Simulation summary

HSE06 hybrid DFT predicts that LaTaN2O (Fmmm, orthorhombic) (initial space group C2/m) has a calculated band gap of 1.60 eV. Experimentally, LaTaN2O (perovskite) has an optical gap of 2.0 eV (powder, from absorption onset wavelength, diffuse reflectance).
HSE06 hybrid DFT predicts that intermetallic NbCo4Al (F-43m, cubic) has a calculated band gap of 0.00 eV.
PET-OMAD-S (machine-learned potential) gives BiSbSeTe2 (C2, monoclinic) a formation energy of -0.12 eV per atom.
TPSS predicts that CsHgBr3 (cesium mercury bromide) (Pm-3m, cubic) (remark: doubtful: it includes the strain energy of another functional's geometry) has a formation energy of -1.07 eV per atom.
r2SCAN+rVV10 gives HfTaTeSSe2 (Pm, monoclinic) a density of states within about 0.4 eV of the Fermi level of 0.428 states/eV per atom.
HSE06 hybrid DFT gives HgSiSe (P21/m) a calculated band gap of 0.00 eV.
r2SCAN meta-GGA gives Cr4Cd2CAs (P-3m1, trigonal) (remark: not the ground state; doubtful) a formation energy of 0.42 eV per atom.
vdW-DF-cx gives YB6 (yttrium boride) (Pm-3m, cubic) ((110) in-plane biaxial strain of -1%) a density of states within about 0.2 eV of the Fermi level of 0.121 states/eV per atom.
HSE06 hybrid DFT predicts that LaAuZnSb2 (lanthanum gold zinc antimonide) (P3m1, trigonal) has a calculated band gap of 0.20 eV.
SCAN gives KMnCl3 (potassium manganese chloride) (Pm-3m, cubic) (at p = 2 GPa) a net magnetic moment of 0.00 μB per atom.
r2SCAN meta-GGA predicts that intermetallic Cu3Ti (Pmmn, orthorhombic) has a volume of 12.6 Å³ per atom.
HSE06 hybrid DFT predicts that RbHSe (P21/m, monoclinic) has a formation energy of -0.77 eV per atom.